{"compound": "vanadium nitride", "space_group": "I4_1md", "system": "(1 1 0) surface plane, 4.7 Å film", "method": "DFT (PBEsol)", "surface energy γ [J m-2]": 3.48}
{"compound": "Ca2 O4 Zr1", "space_group": "Pbam", "system": "(0 1 0) surface plane, 4.9 Å film", "method": "rigid-ion Morse (force field)", "surface energy γ [J m-2]": 1.45}
{"compound": "Al2 As1 Bi1", "space_group": "I-42d", "system": "(1 1 0) surface plane, 10.6 Å film", "method": "HSE12+SOC", "remark": "doubtful: it includes the strain energy of another functional's geometry", "surface energy γ [J m-2]": 0.60}
{"compound": "ScAlGe", "space_group": "P4/nmm", "system": "(100) surface, 15.4 Å film", "method": "hybrid DFT (HSE06)", "remark": "doubtful: it includes the strain energy of another functional's geometry", "surface energy γ [J m-2]": 1.19}
{"compound": "AuCuSn2", "space_group": "R-3", "system": "(11-20) surface, 11.0 Å film", "method": "DFT (r2SCAN)", "surface energy γ [J m-2]": 0.74}
{"compound": "Cr1 Pd8", "space_group": "I4/mmm", "system": "(1 1 0) surface plane, 11.6 Å film", "method": "DFT (PBEsol)", "remark": "not the ground state", "surface energy γ [J m-2]": 1.83}
{"compound": "Hf3 Pt2 Sc1", "space_group": "Pmc2_1", "system": "(0 1 0) surface plane, 8.1 Å film", "method": "r2SCAN+SOC", "remark": "doubtful: it includes the strain energy of another functional's geometry", "surface energy γ [J m-2]": 2.11}
{"compound": "Ge1 N1 Ti2", "space_group": "R-3m", "system": "(11-20) surface plane, 4.5 Å film", "method": "r2SCAN+SOC", "surface energy γ [J m-2]": 1.86}
{"compound": "Cd1 Pb2 S3", "space_group": "Immm", "system": "(1 0 0) surface plane, 8.0 Å film", "method": "WC", "remark": "doubtful: it includes the strain energy of another functional's geometry", "surface energy γ [J m-2]": 0.46}
{"compound": "BaCa2P2", "space_group": "P-3m1", "system": "(10-11) surface, 3.6 Å film", "method": "DFT (r2SCAN)", "surface energy γ [J m-2]": 0.54}
{"compound": "B19 MoRh", "system": "(1 0 0) surface plane, 11.0 Å film", "method": "DFT (PBEsol)", "surface energy γ [J m-2]": 2.71}
{"compound": "O4 Ti1 V1", "space_group": "C222_1", "system": "(1 1 0) surface plane, 4.6 Å film", "method": "SevenNet-0 (machine-learned potential)", "surface energy γ [J m-2]": 0.47}